Crystal  Space group  System  experiment  Theory  Result
MgCu2-type erbium dialuminide  -  +1.6% biaxial strain in the (001) plane  unstrained ErAl2 (Fd-3m): ordered moment = 8.8 μB (for Er, neutron diffraction)  PBEsol  largest spin moment on one atom 2.477 μB; mean in-plane stress, positive in tension 2.194 GPa
CsZnCoH6  P312, no. 149  at 3 GPa  -  PBEsol  volume 11.1 Å³ per atom
Fe2Co2In  R-3m, no. 166  -  -  PBEsol  formation energy 0.08 eV per atom
Zr2TiVS8  P-3m1, no. 164  -  -  LDA  net magnetic moment 0.08 μB per atom
HfMo3N2  P4mm, no. 99  -  -  HSE06  density of states within about 0.2 eV of the Fermi level 0.345 states/eV per atom; shear modulus (Hill average) 160.4 GPa; Young's modulus (Hill average) 408.8 GPa; elastic constant C11 535.3 GPa; elastic constant C12 218.4 GPa; elastic constant C13 170.1 GPa
CuAuLi8  I41/a, no. 88  -0.5% biaxial strain in the (001) plane  -  PBEsol  density of states within about 0.4 eV of the Fermi level 0.368 states/eV per atom; energy relative to the unstrained cell 0.072 meV/atom; mean in-plane stress, positive in tension -0.176 GPa
Pb4S3Te  C2/m  -0.75% uniaxial strain along [100]  -  CHGNet 0.3.0 (machine-learned potential)  volume 29.2 Å³ per atom
VCu2  Immm, no. 71  -  -  PET-OMat-S (machine-learned potential)  lowest optical phonon at the zone centre (negative if imaginary) 140.9 cm⁻¹
Hf4SnS4Se6  P3m1, no. 156  +2% uniaxial strain along [1-100]  -  LDA  calculated smallest direct gap 0.888 eV
GeF4  I-43m  at 3 GPa  -  DD-r2SCANH  calculated band gap 11.93 eV
9R-barium metagermanate  -  -  BaGeO3 (hexagonal): refractive index = 1.726 (at 589 nm, greatest principal value)  PBEsol  lowest optical phonon at the zone centre (negative if imaginary) 72.92 cm⁻¹; mean electronic relative permittivity 4.361; long-wavelength refractive index (mean over directions) 2.088; birefringence (extraordinary less ordinary index) 0.040
WPt2Co  Cmcm, no. 63  -  -  PBEsol+DMFT  largest lasting moment of a d shell in the paramagnet 0.410 μB; largest instantaneous moment of a d shell 1.503 μB; mass enhancement of the quasiparticles 1.376
palladium ditelluride (PdTe2)  Pa-3, no. 205  at 4 GPa  PdTe2 (C6, P-3m1) at ambient pressure: band gap = 0 eV (a metal, no gap)  rMS-RPBEl  calculated band gap 0.00 eV
Ca2HfNbSe6  P4/mmm  -  -  r2SCAN  calculated band gap 0.00 eV
TiMoCo3Pt3  P-4m2, no. 115  -2.25% biaxial strain in the (001) plane, other dimensions held  -  r2SCAN  density of states within about 0.2 eV of the Fermi level 0.632 states/eV per atom; spin polarisation near the Fermi level -31.05 %; largest spin moment on one atom 1.716 μB
Ta2FeCo2  Immm, no. 71  on the lattice of Zr2FeCo2  -  PBEsol  net magnetic moment 0.54 μB per atom
Nb3Mo3SiGe  R3, no. 146  -  -  r2SCAN  bulk modulus 223 GPa
corundum-type gallia  -  +4.5% shear strain between [11-20] and [1-100]  unstrained Ga2O3 (α (corundum), R-3c): smallest direct gap = 5.3 eV  HSE06  calculated smallest direct gap 4.709 eV; median energy of the optical transitions 11.89 eV
La2GaAl2Sb  P-6m2, no. 187  -  -  PBEsol  density of states within about 0.2 eV of the Fermi level 0.249 states/eV per atom
SrOs2O6  P63/mcm  -  -  MACE-MPA-0 (machine-learned potential)  volume 14.8 Å³ per atom
YAsTe  Pnma, no. 62  +4.5% shear strain between [001] and [100]  -  PBEsol  energy relative to the unstrained cell 4.147 meV/atom; shear stress 1.456 GPa
Mn3SnGe2  P6/mmm, no. 191  -  -  r2SCAN  density of states within about 0.2 eV of the Fermi level 0.415 states/eV per atom; spin polarisation near the Fermi level -22.35 %; largest spin moment on one atom 2.527 μB; orbital moment of the most magnetic element 0.014 μB
Au5Pd  P4/mmm  -  -  PBEsol  elastic constant C33 198.2 GPa; elastic constant C44 49.01 GPa; Poisson's ratio (Hill average) 0.421; longitudinal speed of sound in a polycrystal 3.475 km/s; transverse speed of sound in a polycrystal 1.284 km/s; elastic Debye temperature 170.2 K
cadmium metastannate (CdSnO3)  R-3, no. 148  at 10 GPa  -  r2SCAN  volume 12.3 Å³ per atom